First-principles data

With GLLB-SC, we obtain for cubic SrCaGe (F-43m, no. 216) (remark: doubtful) a hole mass (harmonic mean over directions) of 0.680 m_e.

Calculations on rhombohedral AlSiTe (R-3m, no. 166) with rVV10 yield a hole mass (harmonic mean over directions) of 0.284 m_e, a shear modulus (Hill average) of 21.25 GPa, a Young's modulus (Hill average) of 52.89 GPa, an elastic constant C11 of 93.47 GPa and an elastic constant C12 of 24.54 GPa.

With DFT-r2SCAN, we obtain for orthorhombic MgY2O4 (Imma, no. 74) (remark: doubtful) a hole mass (harmonic mean over directions) of 2.067 m_e.

With r2SCAN+D3(BJ), we obtain for AsN2F5 (Immm) (remark: doubtful) a hole mass (harmonic mean over directions) of 4.536 m_e.

With WC, we obtain for cubic LiTiPdGa (F-43m, no. 216) a hole mass (harmonic mean over directions) of 1.034 m_e.

Calculations on monoclinic ordered Si2.5Ge0.5P4 (Cc, no. 9) with DFT-r2SCAN (remark: doubtful) yield a hole mass (harmonic mean over directions) of 2.137 m_e.

With mTASK, we obtain for tetragonal ordered InP0.8As0.2 (I-4m2, no. 119) a hole mass (harmonic mean over directions) of 0.189 m_e.

Calculations on cubic LiNbPtHg (F-43m, no. 216) with WC yield a hole mass (harmonic mean over directions) of 0.280 m_e.

With HLE16, we obtain for LiCaBi (P63mc) a hole mass (harmonic mean over directions) of 0.714 m_e.

With DFT-PBEsol, we obtain for orthorhombic Ag2Sc4BiAsSe4 (C222, no. 21) (remark: doubtful) a hole mass (harmonic mean over directions) of 3.815 m_e.

Calculations on monoclinic TlInSe2O6F2 (Pm, no. 6) with N12 yield a hole mass (harmonic mean over directions) of 1.542 m_e.

With DFT (LDA), we obtain for cubic Li2PdH6 (Fm-3m, no. 225) a hole mass (harmonic mean over directions) of 0.505 m_e, a shear modulus (Hill average) of 28.48 GPa, a Young's modulus (Hill average) of 67.98 GPa, an elastic constant C11 of 66.92 GPa and an elastic constant C12 of 22.00 GPa.

With DFT-PBEsol, we obtain for cubic Ta3VPt4Al4 (P-43m, no. 215) (remark: doubtful: the gap is so narrow that the bands may be inverted) a hole mass (harmonic mean over directions) of 0.168 m_e.

Calculations on rhombohedral ordered Hg0.25Cd0.75S0.75Se0.25 (R3m, no. 160) with PBEsol+D3(BJ) (remark: doubtful: the gap is so narrow that the bands may be inverted) yield a hole mass (harmonic mean over directions) of 0.114 m_e.

With r2SCAN+D3(BJ), we obtain for tetragonal LiScO2 (I-42d, no. 122) a hole mass (harmonic mean over directions) of 3.008 m_e.

Calculations on rhombohedral ordered Mg0.4Zn0.6Se (R3m, no. 160) with DFT-r2SCAN yield a hole mass (harmonic mean over directions) of 0.424 m_e.